Within HSE06 ΔSCF on r2SCAN+rVV10 geometries, a surface Hf atom (bonded to 3 O and 4 F, and to Cl of the adsorbate; 1.8 Å below the adsorbate-free surface's top heavy atom) beside intact adsorbed HfCl4 on monoclinic HfO2(-111) fluorinated to 18.3 F atoms/nm² (surface coverage 0.76 nm⁻²) (remark: its lab check passed, but had no case like this; the surface is metastable, as it has a lower form; partly dissociated, with a bond stretched by over 18%; a bond of the surface opens; less sure, as electrons probably drifted into a level that the hole pulls down; less sure for a transition metal in a compound) is found to have a core-level Hf 4f7/2 binding-energy shift (relative to the substrate's own line) of 1.01 eV.

A Hf atom (bonded to 4 I, and to O of the surface) of intact adsorbed HfI4 on SiO2(0001) (α-quartz, 9.7 geminal silanols/nm²) (surface coverage 0.70 nm⁻²) was studied in PBEsol ΔSCF on r2SCAN+rVV10 geometries (remark: not checked against measurements; less sure for a transition metal in a compound), where its core-level Hf 4f7/2 binding-energy shift (relative to Hf bonded to 4 I in gaseous HfI4) equals -0.72 eV.

A Hf atom (bonded to 4 I, and to N of the surface) of intact adsorbed HfI4 on β-Si3N4 (0001) facet functionalized with NH2 at 6.0/nm² and NH at 6.0/nm² (surface coverage 0.67 nm⁻²) was studied in PBEsol ΔSCF on r2SCAN+rVV10 geometries (remark: not checked against measurements; less sure, as electrons probably drifted into a level that the hole pulls down; less sure for a transition metal in a compound), where its core-level Hf 4f7/2 binding-energy shift (relative to Hf bonded to 4 I in gaseous HfI4) equals -2.20 eV.